Computed values

compound, space group, case, theory, remark, result, experiment
Cd1 La1 Y4, "P4/mmm, tetragonal", -, HSE06, -, volume per atom 32.3 Å³ per atom, -
Ca3 Cd2, "P-3m1, trigonal", -, PBEsol, -, E_f -0.23 eV/atom, -
LaLuO3, P-6m2, -, PBEsol, -, long-wavelength refractive index n∞ averaged over polarisation directions 1.933; linear birefringence (e-ray index minus o-ray index) 0.278, -
C1 N2 Ta1 Ti2, "Cm, monoclinic", -, PET-OMat-S (machine-learned potential), -, G_VRH 152.3 GPa; Hill Young's modulus EH 380.9 GPa; Poisson's ratio (Hill) 0.250; longitudinal wave velocity of the polycrystalline aggregate 7.390 km/s; polycrystalline transverse sound velocity 4.265 km/s; elastic-constant Debye temperature TD 644.5 K, -
Hf1 Se2 Te2 W1, "P-6m2, hexagonal", -, rVV10, without LO-TO splitting, highest Γ-point phonon frequency 260 cm-1, -
S1 Se1 Te1 Zn3, "Imm2, orthorhombic", -, revTPSS, -, effective mass of electrons 0.13 m_0, -
Cu1 Ga1 Y2, "Fm-3m, cubic", -, MS-PBEl, -, N(E) within ~0.2 eV of EF 0.668 states/eV per atom; mean Fermi velocity ⟨vF⟩ 3.048 10⁵ m/s, -
PtAu3, P4/mmm, -, PBEsol, without LO-TO splitting, highest Γ-point phonon frequency 167 cm-1, -
Al4 Pt2 Ru1, "R-3m, rhombohedral", +1% uniaxial strain along [0001], PET-OMAD-S (machine-learned potential), without LO-TO splitting, highest Γ-point phonon frequency 345 cm-1, -
Cs2Cd2BrCl5, Cm, on the lattice of Cs2Pb2BrCl5, r2SCAN, -, computed smallest direct gap 2.965 eV, -
CaCu4In, F-43m, -0.75% uniaxial strain along [001], PET-OMat-S (machine-learned potential), without LO-TO splitting, highest Γ-point phonon frequency 244 cm-1, -
As1 Co5 Mn1, "P4/mmm, tetragonal", -, PBEsol, doubtful, "crystallographic density Dx 8.984 g/cm³; mean distance to the closest neighbouring atom 2.345 Å; length of lattice vector a 3.538 Å; cell parameter along the c axis 6.270 Å; ⟨dNN⟩ (As site, 8-fold coordination) 2.319 Å", -
Ge2 Si2 V1 W1, "C2/m, monoclinic", -, HISS, -, N(E) within ~0.2 eV of EF 0.256 states/eV per atom, -
AgIn2Sn, P4mm, -, HSE06, -, E_f 0.04 eV/atom, -
Li2 Se4 Sn1 Th1, "P2/m, monoclinic", -, PBEsol, without LO-TO splitting, highest Γ-point phonon frequency 242 cm-1, -
Al1 Ga1 N5 Sc3, "P1, triclinic", -, HSE06, -, computed band gap 3.97 eV, -
Ga5 In1 P6, "Pmm2, orthorhombic", -, PET-OMat-S (machine-learned potential), -, elastic-constant Debye temperature TD 386.1 K, -
Ge1 Mn2 S4, "I-42m, tetragonal", -, PBEsol, -, length of lattice vector a 5.263 Å; cell parameter along the c axis 10.39 Å; crystallographic density Dx 3.586 g/cm³; mean distance to the closest neighbouring atom 2.262 Å, "Ge1 Mn2 S4 (olivine, Pnma): density = 3.56 g/cm³ (pycnometry)"
TaTi2SiC4, P3m1, -2.4% uniaxial strain along [0001], LDA, -, N(E) within ~0.2 eV of EF 0.282 states/eV per atom; energy relative to the unstrained structure 3.887 meV per atom; axial stress under uniaxial loading (tensile positive) -4.077 GPa, -
H1 N1 Ti1, "F-43m, cubic", +1.5% shear strain between [001] and [110], r2SCAN, without LO-TO splitting, highest Γ-point phonon frequency 1200 cm-1, -
Mg1 N1 Ti3, "Pm-3m, cubic", -, r2SCAN, -, "crystallographic density Dx 4.127 g/cm³; mean distance to the closest neighbouring atom 2.265 Å; length of lattice vector a 4.183 Å; ⟨dNN⟩ (Ti site, 2-fold coordination) 2.092 Å", -
Ga2 Ta1 Ti4 V1, "I4/mmm, tetragonal", +1% biaxial strain in the (001) plane, v2-sregTM, -, total magnetic moment per atom 0.25 Bohr magnetons per atom, -
In2 S4 Te1, "C2/m, monoclinic", -2.25% biaxial strain in the (001) plane, rVV10, -, energy relative to the unstrained structure 4.070 meV per atom; mean in-plane stress (negative in compression) -1.100 GPa, -
Br1 Ga1 S1, "C2/m, monoclinic", -, vdW-DF-C09, -, volume per atom 24.9 Å³ per atom, -
Al2 As3 B1, "P3m1, trigonal", +3% biaxial strain in the (0001) plane, HSE06, -, computed smallest direct gap 0.924 eV, -
Cd1 La2 Mg1, "P4/mmm, tetragonal", -, r²SCAN+D4, -, N(E) within ~0.2 eV of EF 1.063 states/eV per atom; mean Fermi velocity ⟨vF⟩ 2.901 10⁵ m/s, -
Cr1 S2, "Pa-3, cubic", -, SevenNet-l3i5 (machine-learned potential), -, lowest Γ-point phonon frequency excluding acoustic modes (imaginary reported as negative) 133.5 cm-1, -
Be1 Cd1 Se2, "Pmn2₁, orthorhombic", -, PBEsol, -, lowest Γ-point phonon frequency excluding acoustic modes (imaginary reported as negative) 38.27 cm-1; average high-frequency dielectric constant 7.013; long-wavelength refractive index n∞ averaged over polarisation directions 2.648, -
Ag1 Gd1 O1, "P4/nmm, tetragonal", -, r2SCAN, -, volume per atom 18.9 Å³ per atom, -
Cl3 H4 N1 Pb1, "R3, rhombohedral", -, MS0, -, volume per atom 19.5 Å³ per atom, -
RbTlPb2Cl6, R3, on the lattice of KTlPb2Cl6, HSE06, -, lowest Γ-point phonon frequency excluding acoustic modes (imaginary reported as negative) 36.55 cm-1, -
Au1 Pt2, "Fd-3m, cubic", -, PET-OMat-S (machine-learned potential), -, volume per atom 17.4 Å³ per atom, -